Computed values

monoclinic silver copper selenide AgCu3Se2 (space group C2/m) by r²SCAN => colour CIELAB (L*) 70, colour CIELAB (a*) -2, colour CIELAB (b*) 4, colour CIELAB (C*) 5
triclinic intermetallic Ag5Zn2Al2 (space group P-1) by r²SCAN => colour CIELAB (L*) 86, colour CIELAB (a*) 1, colour CIELAB (b*) 2, colour CIELAB (C*) 2
monoclinic titanium nickel antimonide Ti2NiSb (space group P21/m) by r²SCAN => colour CIELAB (L*) 76, colour CIELAB (a*) 1, colour CIELAB (b*) 2, colour CIELAB (C*) 2
La2IrAu (space group R-3m) by r²SCAN => colour CIELAB (L*) 74, colour CIELAB (a*) 11, colour CIELAB (b*) 12, colour CIELAB (C*) 16
monoclinic P2 Sb1 Se3 Y6 (space group C2/m) by r²SCAN => colour CIELAB (L*) 52, colour CIELAB (a*) -2, colour CIELAB (b*) -11, colour CIELAB (C*) 11
Y6PSe2S3 (space group C2/m) by r²SCAN => colour CIELAB (L*) 74, colour CIELAB (a*) 10, colour CIELAB (b*) 60, colour CIELAB (C*) 61
tetragonal intermetallic Ca2AuBi (space group P4/mmm) by r2SCAN+rVV10 => colour CIELAB (L*) 82, colour CIELAB (a*) 0.00, colour CIELAB (b*) 13, colour CIELAB (C*) 13
orthorhombic zirconium ruthenium nitride Zr4RuN2 (space group Cmcm) by r²SCAN => colour CIELAB (L*) 76, colour CIELAB (a*) 1, colour CIELAB (b*) 5, colour CIELAB (C*) 5
SrCaF5 (space group P4/mmm) by r²SCAN => colour CIELAB (L*) 43, colour CIELAB (a*) 3, colour CIELAB (b*) 56, colour CIELAB (C*) 56
monoclinic intermetallic Hf2CuBi (space group P21/m) by r²SCAN => colour CIELAB (L*) 72, colour CIELAB (a*) 1, colour CIELAB (b*) 0.00, colour CIELAB (C*) 1
tetragonal intermetallic Nb8Ir (space group I4/mmm) by r²SCAN => colour CIELAB (L*) 84, colour CIELAB (a*) 0.00, colour CIELAB (b*) 6, colour CIELAB (C*) 6
trigonal intermetallic Pd2Ag3Au (space group P-3m1) by r²SCAN => colour CIELAB (L*) 85, colour CIELAB (a*) -1, colour CIELAB (b*) 9, colour CIELAB (C*) 9
tetragonal intermetallic ScPd5Al2 (space group I4/mmm) by r²SCAN => colour CIELAB (L*) 78, colour CIELAB (a*) 0.00, colour CIELAB (b*) -3, colour CIELAB (C*) 3
rhombohedral intermetallic CaLa4Al2 (space group R-3m) by r²SCAN => colour CIELAB (L*) 82, colour CIELAB (a*) 0.00, colour CIELAB (b*) 0.00, colour CIELAB (C*) 0.00
rhombohedral tin bismuth arsenide SnBiAs2 (space group R-3m) by r2SCAN+rVV10 => colour CIELAB (L*) 94, colour CIELAB (a*) 0.00, colour CIELAB (b*) -1, colour CIELAB (C*) 1
trigonal europium zinc antimonide EuZn2Sb2 (space group P-3m1) by r2SCAN+rVV10 => colour CIELAB (L*) 72, colour CIELAB (a*) 0.00, colour CIELAB (b*) -2, colour CIELAB (C*) 2